Calculated properties

* amorphous SiO2 with 4.1 OH per nm², reaction O-H* + SiH4 → O-SiH3* + H2, 1.45 nm² cell: r²SCAN+rVV10 (remark: one patch of a glass that a learned potential made; the slab has a lower form) Bader charge of the reacting Si atom at the transition state 2.89 e